First-principles data

ordered Zn₀.₅Cd₀.₅O [#115] by SevenNet-0 (machine-learned potential) (remark: doubtful: the cell and its end members may not have kept one structure) → mixing enthalpy with respect to F4̄3m ZnO and F4̄3m CdO 18.98 meV per atom